First-principles data

- bare r-SnO₂(110) (rutile phase), Si atom (in C3H9Si; bonded to 3 C, and to O of the surface) of reacted SiMe3Cl (split into C3H9Si (on O) and Cl (on Sn)), adsorbate coverage of 0.78 per nm²: r²SCAN ΔSCF on r²SCAN+rVV10 geometries (remark: not checked against measurements; other products may be lower) ΔE_B(Si 2p3/2) relative to Si bound to one Cl and 3 C in gaseous (CH3)3SiCl -0.26 eV, initial-state contribution to the Si 2p3/2 core-level binding-energy shift relative to Si bonded to 3 C and Cl in gaseous SiMe3Cl 0.76 eV, final-state (screening) part of the Si 2p3/2 shift relative to Si bonded to 3 C and Cl in gaseous SiMe3Cl -1.02 eV
- gaseous trisilylamine (SiH3(NSi2H6)), Si atom (bonded to 3 H and N; one of 3 alike), single molecule in vacuum: all-electron r²SCAN ΔSCF on r²SCAN+rVV10 geometries XPS chemical shift of Si 2p3/2 vs. Si bonded to 4 H in SiH₄(g) -0.02 eV
- hydroxylated (001) face of anatase-phase TiO₂ bearing 4.7 terminal OH groups per square nanometer, Si atom (bonded to 4 F, and to O of the surface) of intact adsorbed SiF4, adsorbate coverage of 0.78 per nm²: PBEsol ΔSCF on r²SCAN+rVV10 geometries (remark: not checked against measurements; the real surface's full reconstruction is left out) XPS chemical shift of Si 2p3/2 vs. Si bonded to 4 F in SiF₄(g) -2.62 eV
- β-Si₃N₄(0001) termination carrying 6.0 NH₂ + 6.0 NH per nm², Si atom (in a molecule with no bond to the surface; bonded to 3 O and C) of intact adsorbed Si(nPr)(OMe)3, adsorbate coverage of 0.67 per nm²: HSE06 ΔSCF on r²SCAN+rVV10 geometries (remark: not checked against measurements) core-level Si 2p3/2 binding-energy shift (relative to Si bonded to 3 O and C in gaseous Si(nPr)(OMe)3) -0.49 eV
- clean β-Ga₂O₃(010) slab, Si atom (in SiH2; bonded to 2 H, and to 2 O of the surface) of reacted SiH2Cl2 (split into SiH2 (on O) and 2 × Cl (on Ga)), adsorbate coverage of 0.73 per nm²: r²SCAN ΔSCF on r²SCAN+rVV10 geometries (remark: not checked against measurements; the surface is metastable, as it has a lower form; other products may be lower) E_B(Si 2p3/2) − E_B(Si 2p3/2, Si bonded to 2 H and 2 Cl in SiH₂Cl₂ gas) -0.90 eV, initial-state Si 2p3/2 binding-energy shift vs. Si bound to 2 H and 2 Cl in SiH₂Cl₂(g) 0.24 eV, final-state component of the Si 2p3/2 CLS vs Si bonded to 2 H and 2 Cl in SiH₂Cl₂(g) -1.14 eV
- α-quartz SiO2(10-10) with 7.6 vicinal silanols per nm², Si atom (in SiH3; bonded to 3 H, and to O of the surface) of the adsorbed product of the step O-H* + SiH3(NiPr2) → O-SiH3* + HNiPr2, coverage 0.76 per nm²: PBEsol ΔSCF on r²SCAN+rVV10 geometries (remark: not checked against measurements; the product may have lower forms) Si 2p3/2 XPS chemical shift vs. the Si atom bonded to 3 H and N in the free SiH₃(NiPr₂) molecule 0.91 eV
- clean TiN(100) surface, Si atom (in C4H12NSi; bonded to 2 H and N, and to N of the surface) of the adsorbed product of the step SiH2(NHtBu)2 → SiH2(NHtBu)* + NHtBu*, adsorbate coverage of 0.86 per nm²: PBEsol ΔSCF on r²SCAN+rVV10 geometries (remark: not checked against measurements; the program warned about the relaxation's electronic state; the product may have lower forms; the hole is probably overscreened in this small cell) core-level Si 2p3/2 binding-energy shift (relative to Si bonded to 2 H and 2 N in gaseous SiH2(NHtBu)2, after adding the adsorbate-free surface's work function) -1.42 eV
- clean Cu₂O(111) surface, Si atom (in SiH3; bonded to 3 H, and to O and Cu of the surface) of reacted SiH4 (split into SiH3 (on Cu and O) and H (on Cu)), adsorbate coverage of 0.81 per nm²: r²SCAN ΔSCF on r²SCAN+rVV10 geometries (remark: not checked against measurements; another termination may be more stable; the surface is metastable, as it has a lower form; includes a rearrangement of the slab; other products may be lower) XPS chemical shift of Si 2p3/2 vs. Si bonded to 4 H in SiH₄(g) -0.74 eV, initial-state term of ΔE_B(Si 2p3/2) relative to Si attached to 4 H in SiH₄ gas 1.63 eV, screening term in ΔE_B(Si 2p3/2) relative to Si bound to 4 H in SiH₄(g) -2.37 eV